First-principles data

DFT-r2SCAN gives an O atom (bonded to 1 In, 1 Ga and 1 Zn at 1.83 to 2.13 Å) in amorphous In-Ga-Zn oxide (In:Ga:Zn = 1:1:2) (defect-free, quenched sample 5) (remark: such values missed their lab check; a learned potential made the glass) a ¹⁷O C_Q of 5.37 MHz and a η (EFG) of 0.33. DFT-HSE06 gives F adatom on free-standing phosphorene (remark: such values missed their lab check) a donor level (+1/0) above Ev of 0.51 eV, a donor level (+1/0) below Ec of 1.09 eV, a (+1/0) charge transition level relative to the vacuum level of -4.95 eV, an acceptor level (0/-1) above Ev of 1.24 eV, an acceptor level (0/-1) below Ec of 0.35 eV and a (0/-1) charge transition level relative to the vacuum level of -4.22 eV. DFT-r2SCAN gives an N dangling bond bonded to three Ga in the Al₂O₃/Al₀.₂₅Ga₀.₇₅N(0001) interfacial region (1.0 Å into the Al0.25Ga0.75N from interface 2, the N face, (000-1), of Al0.25Ga0.75N against Al2O3, total charge 0, reaction: N• + H2 → N-H + H) (remark: one path at one site in one model; not checked against measurements) a relative energy of the final state (zero: separated neutral dangling bond and H₂ gas molecule) of -0.01 eV and a reaction energy at infinite separation of reactants and products of -0.10 eV. HSE06 + transition-state theory with r2SCAN prefactors gives an O vacancy holding two H in amorphous In-Ga-Zn oxide (In:Ga:Zn = 10:1:1) (mean over sites) (remark: a learned potential made the glass; not checked against measurements; a larger cell would probably lower r2SCAN's barrier at most sites) a log10 hop frequency per second over the lowest barrier taking two H bonded to metals to H₂, charge 0, 100 °C of -3.9, a log10 hop frequency per second over the lowest barrier taking two H bonded to metals to H₂, charge 0, 250 °C of 1.0 and a log10 hop frequency per second over the lowest barrier taking two H bonded to metals to H₂, charge 0, 400 °C of 3.8.